Computed values

Compound & System & Method & Remark & Net spin on all the H atoms [electrons] & Net spin on all the La atoms [electrons] & Net spin on all the N atoms [electrons] & Net spin on all the O atoms [electrons] \\
\hline
A-type La$_2$O$_3$ & $\mathrm{N_{O}}$–$\mathrm{H_{i}}$ center, O site, CN = 6 (La), d$_{avg}$ = 2.73 Å, ~C_3v, Q = -1, S = 1/2 & PBEsol on HSE06 geometries & this charge is never the stable one & 0.16 & 0.47 & 0.05 & 0.33 \\